[r2SCAN's bands with HSE06's correction to the gap (with spin-orbit coupling)] tetragonal NaAl3P2Se2 (No. 115), temperature: 300, doping: 20: calculated band gap with SOC (negative for band overlap) = 2.59 eV